First-principles data

At the ωB97X-D3(BJ) level, gaseous SiCl(NH3)⁻ (triplet, in loosely held pieces, anion of: amminechlorosilicon) shows a distance between Si and Cl of 2.235 Å and a distance between Si and N of 3.786 Å.

At the r2SCAN-D4//ωB97X-D3(BJ) level, the gas-phase dissociative electron attachment e⁻ + GeMeF2 → GeMeF⁻ + F (remark: not checked against measurements) shows a thermodynamic threshold (T = 0 K) of 3.29 eV.

According to r2SCAN+rVV10, layered hexagonal Al₀.₆₇Sc₀.₃₃N alloyed with Y (12.5% of the cation sublattice), flat layers imposed (stress-free, one quasi-random Al26Sc16Y6N48 cell) has an effective coordination number around N of 4.3 and a mean interatomic distance from N to its bonded neighbors of 2.051 Å.

According to DFT-r2SCAN, the (110) boundary between ferroelectric domains with polarizations 180° apart in tetragonal BaTiO₃ (at -2% biaxial strain across the polar axis) (remark: not checked against measurements) has a domain wall energy density of 33.2 mJ/m², an areal energy barrier for rigid domain-wall motion by one step of 108.7 mJ/m² and a polarization difference across the domain wall of 104.0 μC cm⁻².

At the ωB97M-V/SMD//B3LYP-D4 with no outer waters level, aqueous C2H4O2S (singlet, protonated at carboxyl O and thiol S; ligand, in any protonation state: thioglycolate) shows a HOMO energy of -9.389 eV, a LUMO energy level (E_LUMO, potentially a diffuse state) of 0.869 eV, a continuum solvation energy of -35.9 kJ mol⁻¹ and an electric dipole moment (μ) of 3.49 D.

At the r2SCAN+rVV10 level, F on S's site beside a vacancy of S in the same plane in free-standing monolayer 2H-MoS2 (remark: a lower bound, as the guest's own compounds aren't counted; not checked against measurements) shows an E_f (q = 0, Mo-rich, μ_F from F₂ gas) of -0.78 eV and an E_f (q = 0, S-rich, μ_F from F₂ gas) of 2.00 eV.

At the transition-state theory on r2SCAN+rVV10 level, bis(ethylbenzene)molybdenum adsorbed on a full inhibitor layer of ethanol (bound by EtOH → C2H5O* + ½ H2; 6.7 per nm²), less one molecule per cell, on clean TiN(100) surface (1.78 nm² cell) (remark: not checked against measurements; with estimated vibrations) shows an Ea(molecular desorption, 250 °C) in the Arrhenius rate law of 0.78 eV, a log10 of the pre-exponential for desorption of the adsorbed molecule without reaction, in s⁻¹, at 250 °C of 18.4, a log10 of the rate coefficient for molecular desorption in s⁻¹ at 150 °C of 9.2, a log10 of the rate coefficient for molecular desorption in s⁻¹ at 250 °C of 11.0 and a log10 of the rate coefficient for molecular desorption in s⁻¹ at 350 °C of 12.1.

According to PBEsol at r2SCAN's lattice, the complex formed by a C atom occupying a Si lattice site and a Sn atom occupying a Si lattice site in low quartz (silicon(IV) oxide) (charge +1, C1 symmetry, local vibrational mode: the highest of 2) (remark: its lab check passed, but had no case like this) has a harmonic frequency of 1516 1/cm.

At the DFT-HSE06 level, a Ti atom occupying a Hf lattice site in orthorhombic ordered Hf₀.₅Zr₀.₅O₂ (space group Cmmm, #65) (remark: less sure for a partly filled d or f shell; a charge may not be stable; the carriers may be the host's own; the host's gap may be too narrow; this method missed its lab check) shows a (−/2−) thermodynamic transition level above the valence band edge of 5.04 eV and a (−/2−) thermodynamic transition level below the conduction band edge of 0.28 eV.

According to r2SCAN with HSE06 band edges, a Nb atom occupying a Ge lattice site in zincblende Ge₀.₅Si₀.₅ (in the growth that favours it most, with chemical potentials relative to the elements of -1.6 eV for Nb and 0 eV for Ge) (remark: not checked against measurements) has an E_form at the VBM (q = +1) of 4.42 eV, an E_form at the VBM (q = 0) of 4.63 eV, an E_form at the VBM (q = -1) of 5.01 eV, an E_form at the VBM (q = -2) of 6.65 eV and a defect formation energy E^f for a mid-gap Fermi level of 4.47 eV.

At the transition-state theory on ωB97M-V//r2SCAN+rVV10 level, the reaction OH* + tBuCOOH → O2CtBu* + H2O (tBuCOOH = pivalic acid) on amorphous Al₂O₃ with 7.2 OH per 100 Å² of surface (1.11 nm² cell, gas at 10 Pa) (remark: r2SCAN+rVV10 missed its lab check on sticking probabilities; includes a surface proton's move; one patch of a glass that a learned potential made; the slab has a lower form; with estimated vibrations) shows a log10[k(250 °C)/s⁻¹] for the adsorbed precursor state reacting of 9.9.

At the transition-state theory on rev-vdW-DF2//r2SCAN+rVV10 level, the reaction Ru(EtCp)2 → C14H17Ru* + H* (by C-H scission; Ru(EtCp)2 = bis(ethylcyclopentadienyl)ruthenium) at a full inhibitor layer of benzotriazole (bound by benzotriazole → C6H4N3* + ½ H2; 4.7 per nm²), less one molecule per cell, on bare Cu(111) (1.48 nm² cell, gas at 10 Pa) (remark: not checked against measurements; the inhibitors move aside, over an unknown barrier; with estimated vibrations) shows an Arrhenius activation energy Ea with the adsorbed state as initial state, T = 250 °C of 2.54 eV, a log10[k(250 °C)/s⁻¹] for the adsorbed precursor state reacting of -10.6, a base-10 logarithm of the reverse rate coefficient in s⁻¹ at 250 °C of 8.7 and a log10 of the probability of reaction per gas-surface collision at 250 °C of -24.7.

At the HSE06 (relaxed in HSE06) level, one Cl atom replacing one O atom in amorphous In-Ga oxide (In:Ga atomic ratio 3:1) (at an O site originally bonded to Ga at 1.81 Å, Ga at 1.99 Å, In at 2.10 Å) (remark: a learned potential made the glass; not checked against measurements; one site in one model) shows a reaction energy Er for occupying the vacant O site from ½Cl₂ (charge state going from 0 to +1, electron chemical potential at the CBM, negative if downhill) of -0.93 eV and a reaction energy Er for occupying the vacant O site from ½Cl₂ (charge state going from +2 to +1, electron chemical potential at the CBM, negative if downhill) of -0.73 eV.

According to LAK + Boltzmann transport with a constant mean free path, orthorhombic SrLiGe₂ (space group Pnma, #62) (r2SCAN structure, axes b < a < c) (remark: the same calculation in r2SCAN missed its lab check; a component's sign depends on the scattering that is assumed; so anisotropic that a polycrystal's value can lie far from the mean) has a low-field ordinary Hall constant at 295 K for a field applied along the a direction (positive if hole-like) of -6.28 ×10⁻¹⁰ m³/C, an ordinary RH (B ∥ b, B → 0, 295 K) of -3.53 ×10⁻¹⁰ m³/C, a low-field ordinary Hall coefficient RH at 295 K for B ∥ c of -0.220 ×10⁻¹⁰ m³/C and an orientationally averaged weak-field ordinary Hall coefficient at 295 K of -3.34 ×10⁻¹⁰ m³/C.

According to DFT (LDA), a coherent periodic TiO₂/HfO₂ multilayer in the anatase structure with (100)-oriented layers (1 and 1 cation planes in turn, stress-free, space group P21/m, the ideal anatase cell's axes, single domain at 0 K and fixed strain) (remark: the same calculation in r2SCAN+rVV10 missed its lab check) has a smallest principal component of the static permittivity tensor of 12.9, an intermediate principal static dielectric constant of 30.6 and an ε_static (largest eigenvalue) of 41.8.

At the DFT-r2SCAN level, an interstitial Mn atom in cubic magnesium monoxide (space group Fm3̄m, #225) shows a QTAIM charge of the Mn atom with the defect in the +3 charge state of 1.61 e, a QTAIM charge of the Mn atom with the defect in the +1 charge state of 0.57 e and a QTAIM charge of the Mn atom with the defect in the 0 charge state of -0.04 e.

According to RPBE//r2SCAN+rVV10, the removal of one surface atom as Ru(g) on initially clean Ru(0001) after adsorption of 1.3 H atoms per nm² (0.76 nm² cell) (remark: not checked against measurements; an upper bound) has a minimum removal energy over the sites sampled, any ligands coming from the surface of 7.42 eV.

At the B2GP-PLYP-D3(BJ)//ωB97X-D3(BJ) level, the gas-phase dissociative electron attachment e⁻ + WCl5(NEtMe) → WCl5 + NEtMe⁻ (remark: not checked against measurements) shows a thermodynamic threshold (T = 0 K) of 1.99 eV.

According to DFT-r2SCAN, an O atom (bonded to 1 In, 1 Ga and 1 Zn; 2.71 Å from the defect) at an O vacancy (charge +2; the missing O was bonded to 1 In, 1 Ga and 1 Zn; nearest metals Zn at 2.3 Å, In at 3.3 Å, Ga at 3.3 Å and In at 3.6 Å) in amorphous InGaZnO₄ with a low mass density of 4.75 g cm⁻³ (remark: not checked against measurements; a learned potential made the glass; without the cell's charged background, about 0.2 eV higher per unit of positive charge; with the core hole its sign may differ) has an initial-state O 1s core-level binding energy shift relative to the O average in the defect-free film of 0.24 eV and an initial-state O 1s core-level shift (CLS) from the same atom's binding energy in the pristine structure of 0.47 eV.

At the RPBE on rescaled rev-vdW-DF2 geometries level, Zn substituting for one Ta atom at a depth of 4.6 Å in Ta(110) (remark: the same calculation in rev-vdW-DF2 missed its lab check on pure metals) shows an E_sub (Zn replacing Ta, solid Zn and Ta as references) of 0.40 eV.

According to DD-PBE0 on HSE06 geometries, a C atom occupying an Al lattice site in wurtzite aluminium nitride (space group P6₃mc, #186) (charge +2, spin 1/2, about Cs symmetry, nucleus: Al with 4 N at 1.87 to 1.90 Å, 1.9 Å from the atom with the most spin) has a ²⁷Al CQ of 5.43 MHz and a Voronoi spin population of the atom of 0.003 electrons.

At the harmonic transition-state theory on RPBE//rev-vdW-DF2 level, Mo(NH₃)Cl₄_ads → MoCl₄_ads + NH₃_ads on Mo₂N(001) (β phase, Mo/N surface termination) (remark: only an estimate, as no saddle converged) shows a log10(kf/s⁻¹) at 200 °C of 6.6, a log10(kf/s⁻¹) at 300 °C of 8.1 and a log10(kf/s⁻¹) at 400 °C of 9.1.

At the DFT-HSE06 level, B on Si's site next to interstitial H in HfSiO4 (space group I41/amd) (in its lowest form at each charge) (remark: the supercell may bias an open shell's anisotropy; not checked against measurements) shows a gradient of formation energy against tensile biaxial strain, (001) plane, charge +1, p-type limit (EF at VBM) of 7 meV/%, a minimum ∂E_form/∂ε over orientations, uniaxial tension along [100] with lateral relaxation, charge state +1, Fermi level at Ev of -62 meV/% and a max ∂E_form/∂ε for [100] uniaxial stress, tension positive, maximum taken over orientations, charge state q = +1, εF = VBM of 68 meV/%.

According to r2SCAN+rVV10, one Hf atom on a free-standing octahedral (1T) PtS₂ monolayer missing one S atom from its upper face (where it lands from above, in a periodic sheet of 47 atoms) has a HOMO energy relative to the vacuum level on the atom's side of -5.92 eV and an absolute LUMO level on the vacuum scale, atom side of -4.18 eV.

At the HSE06 ΔSCF on r2SCAN+rVV10 geometries level, a C atom (bonded to 2 H, O and C) of intact adsorbed EtOH on hydroxylated (0001) surface of wurtzite ZnO with 5.6 bridging OH groups per nm² (coverage 0.92 per nm²) (remark: not checked against measurements; the slab has an unscreened polarization field; at best metastable, as a reacted form is lower; a bond of the surface opens) shows a core-level C 1s binding-energy shift (relative to C bonded to 2 H, O and C in gaseous EtOH) of -2.26 eV.

According to r2SCAN+rVV10//rev-vdW-DF2, the bond scission of adsorbed SiH₃F that gives SiH₂F* and H* on molybdenum (111) (remark: not checked against measurements) has a reaction energy for separately adsorbed reactants and products of -1.82 eV.

According to harmonic transition-state theory on rev-vdW-DF2, CCCCC* → CCC* + C2* on Al/Sc-terminated Al₃Sc(111) (remark: this method missed its lab check on barriers; the surface itself rearranges) has a log10(kf/s⁻¹) at 200 °C of -0.2, a log10(kf/s⁻¹) at 300 °C of 2.1, a log10(kf/s⁻¹) at 400 °C of 3.8 and a common logarithm of the rate constant of the back reaction in s⁻¹ per site, at 300 °C and unit coverages of 0.4.

According to scalar-relativistic CCSD(T), an isolated neutral Mn–Ge atom pair (lowest electronic state found, relative to the separate atoms) (remark: not checked against measurements) has an interaction energy at a separation of 0.9 Å of 162.3 eV, an interaction energy at a separation of 1 Å of 101.5 eV, an interaction energy at a separation of 1.2 Å of 40.79 eV, an interaction energy at a separation of 1.3 Å of 26.24 eV, an interaction energy at a separation of 1.5 Å of 10.59 eV and an interaction energy at a separation of 1.6 Å of 6.453 eV.

At the PBE0-D3(BJ) level, the gas-phase reaction W(CO)5(PMe3) → W(CO)5 + PMe3 (remark: this method missed its lab check) shows a bond dissociation enthalpy (BDE) at 298 K of 228.7 kJ mol⁻¹ and a reaction entropy ΔSr (298 K, 1 bar) of 160 J/(mol K).

At the DFT-HSE06 level, interstitial oxygen in amorphous indium zinc oxide (In:Zn = 1:1) (at a site where it rests at charge 0 as a peroxide ion, with O bonded to Zn at 2.02 Å, In at 2.24 Å, and O bonded to In at 2.19 Å, In at 2.32 Å, Fermi level at the conduction band minimum, against ½O2) (remark: a learned potential made the glass; not checked against measurements, and a related check on crystals missed; a single hole may be bound too weakly; one site in one model; includes a lasting rearrangement of the glass) shows an E_f (q = -1) of 0.61 eV.

According to RPBE//r2SCAN+rVV10, the reaction Co(tfac)* → Co(tfac)(g) (tfac = trifluoroacetylacetonate) at the added Co atom (originally bonded to 3 Co) on Co(0001) with an adatom (1.31 nm² cell) (remark: not checked against measurements) has a desorption energy of the volatile etch product of 0.87 eV.

According to rev-vdW-DF2//r2SCAN+rVV10, the etch step (*Si)2SiF2 + H2O(g) → (*Si)SiF2(OH) + *SiH (H2O breaking the Si-Si back bond; once the site has reacted with 1 F2) on Si(111) with a single fluorine atom chemisorbed on each first-layer silicon atom (1.15 nm² cell) (remark: r2SCAN+rVV10 missed its lab check on barriers; a higher saddle may lie on the way; an adsorbed atom starts beneath the surface; other bonds change too; the saddle covers only a later part of the step; the saddle covers only part of the step) has a backward activation energy Ea,b of 1.32 eV.